DFT results

BaCuSiTe3 (space group Pc) / r2SCAN+rVV10 / lattice thermal conductivity along a at 300 K by the Boltzmann equation in r2SCAN 0.50 W/(m K) / lattice thermal conductivity along b at 300 K by the Boltzmann equation in r2SCAN 0.48 W/(m K) / lattice thermal conductivity along c at 300 K by the Boltzmann equation in r2SCAN 0.47 W/(m K) / free path beyond which half of the heat is carried at 300 K by the Boltzmann equation in r2SCAN 21.4 nm / mean lattice thermal conductivity with one isotope of each element at 300 K by the Boltzmann equation in r2SCAN 0.49 W/(m K) / share of the heat-carrying phonons' scattering that is by four-phonon collisions at 300 K by the Boltzmann equation in r2SCAN 11.6 %
orthorhombic MgB2C2 (space group #58) / DFT-r2SCAN / lattice thermal conductivity along a at 300 K by the Boltzmann equation in r2SCAN 52.13 W/(m K) / lattice thermal conductivity along b at 300 K by the Boltzmann equation in r2SCAN 12.38 W/(m K) / lattice thermal conductivity along c at 300 K by the Boltzmann equation in r2SCAN 82.26 W/(m K) / free path beyond which half of the heat is carried at 300 K by the Boltzmann equation in r2SCAN 22.0 nm / mean lattice thermal conductivity with one isotope of each element at 300 K by the Boltzmann equation in r2SCAN 56.28 W/(m K) / share of the heat-carrying phonons' scattering that is by four-phonon collisions at 300 K by the Boltzmann equation in r2SCAN 4.3 %